* otherwise H-passivated Si(001)-(2×1) surface, band of the Si-H stretch of SiH bonded to Cl and two Si (one mode per cell) at the reacting site before the step Cl* + H* → HCl(g) (with both atoms from the first of two neighbouring top atoms that aren't dimerised (SiH-Cl and SiH-H); each site atom also has an outer H), 2.4 nm² cell: r²SCAN+rVV10 (remark: not checked against measurements; this method's intensities are noisy on Si and Ge, and weak ones by twofold or more) IR intensity per cell from the dynamic dipole normal to the surface 0.8 km/mol
* homogeneous gas reaction in which ZrCl₄ and Al(C₂H₅)₃ swap ligands to yield Zr(C₂H₅)Cl₃ and Al(C₂H₅)₂Cl: PBE0-D3(BJ)//ωB97X-D3(BJ) (remark: not checked against measurements) heat of reaction ΔH at 298 K 6.1 kJ mol⁻¹
* pair of neutral O and Ga atoms in vacuum, lowest electronic state found, relative to the separate atoms: scalar-relativistic MP2 (remark: not checked against measurements; less sure, as one determinant describes the pair poorly) potential energy of interaction with the atoms 0.3 Å apart 2041.7 eV
* amorphous In-Zn oxide (In:Zn = 2:1), O atom (bonded to 2 In and 2 Zn; 2.68 Å from the defect) at interstitial H (charge -1; as H on metal; nearest metals Zn at 1.7 Å, In at 1.8 Å, Zn at 3.0 Å, In at 3.2 Å and In at 3.3 Å): r2SCAN (remark: such values missed their lab check; a learned potential made the glass; usually not the lowest form at this charge) oxygen-17 quadrupolar coupling C_Q 2.63 MHz, η (EFG) 0.80